Calculated properties

r2SCAN predicts that GaMnY [Pnma] has a DOS at the Fermi level of 0.31 per eV per atom.
r2SCAN predicts that Au5CuMg2 [Pbam] has a DOS at the Fermi level of 0.30 per eV per atom.
r2SCAN predicts that HoP (holmium phosphide) [Fm-3m] has a DOS at the Fermi level of 0.080 per eV per atom.
r2SCAN predicts that Ca2Pt3Al4Ge [P-4m2] has a DOS at the Fermi level of 0.42 per eV per atom.
r2SCAN gives Sr2Pt4Al3Ge [P-4m2] a DOS at the Fermi level of 0.45 per eV per atom.
r2SCAN predicts that Ba3In4Al2 [C2/m] has a DOS at the Fermi level of 0.54 per eV per atom.
r2SCAN predicts that AgYLa [Cmcm] has a DOS at the Fermi level of 0.94 per eV per atom.
r2SCAN predicts that AlRh4Fe3 [Pmmm] has a DOS at the Fermi level of 0.61 per eV per atom.
r2SCAN predicts that Au4Mg4Y3 [Immm] has a DOS at the Fermi level of 0.71 per eV per atom.
r2SCAN predicts that SrAs2P [C2/m] has a DOS at the Fermi level of 0.014 per eV per atom.
r2SCAN gives Ag8Cu [P-31m] a DOS at the Fermi level of 0.26 per eV per atom.
r2SCAN gives Zn3Au2Ca [P6/mmm] a DOS at the Fermi level of 0.36 per eV per atom.
r²SCAN+rVV10 predicts that Sr2Rh2Br [P63/mmc] has a DOS at the Fermi level of 0.49 per eV per atom.
r2SCAN gives Al2CuZr [R-3m] a DOS at the Fermi level of 0.25 per eV per atom.
r2SCAN gives Sr3LaIn2 [Pmc21] a DOS at the Fermi level of 1.10 per eV per atom.
r2SCAN gives AuNi3N [Pm-3m] a DOS at the Fermi level of 0.77 per eV per atom.
r2SCAN gives La3Al11 [Immm] a DOS at the Fermi level of 0.25 per eV per atom.
r2SCAN predicts that Cr4MgS8 [F-43m] has a DOS at the Fermi level of 0.22 per eV per atom.
r2SCAN gives InAuEu [Pnma] a DOS at the Fermi level of 0.60 per eV per atom.
r2SCAN gives Cu9Mg2Dy [P6_3/mmc] a DOS at the Fermi level of 0.37 per eV per atom.
r2SCAN gives Al3Ni2Y [Cmcm] a DOS at the Fermi level of 0.42 per eV per atom.
r2SCAN predicts that La3Mg3IrPd2 [P-62m] has a DOS at the Fermi level of 0.68 per eV per atom.
r2SCAN predicts that In3Zn5Ba2 [P-4m2] has a DOS at the Fermi level of 0.47 per eV per atom.
r2SCAN gives Pt5WV4 [P4/mmm] a DOS at the Fermi level of 0.76 per eV per atom.
r2SCAN predicts that Sc6Sn2O [P-3m1] has a DOS at the Fermi level of 0.56 per eV per atom.
r2SCAN predicts that Sc2La2CSb2 [I4/mmm] has a DOS at the Fermi level of 0.63 per eV per atom.
r2SCAN predicts that In3Mg3Y2 [Pmmm] has a DOS at the Fermi level of 0.42 per eV per atom.
r2SCAN predicts that AlNiSi [R-3m] has a DOS at the Fermi level of 0.29 per eV per atom.
r2SCAN predicts that Ir3Rh4Mn2 [C2/m] has a DOS at the Fermi level of 0.94 per eV per atom.
r²SCAN+rVV10 predicts that MoCrTe4 [P1] has a DOS at the Fermi level of 0.36 per eV per atom.
r2SCAN predicts that ordered MnFe2Ge0.5Si0.5 [P-4m2] has a DOS at the Fermi level of 0.59 per eV per atom.
r2SCAN predicts that La2PdPt3P4 [P-4m2] has a DOS at the Fermi level of 0.26 per eV per atom.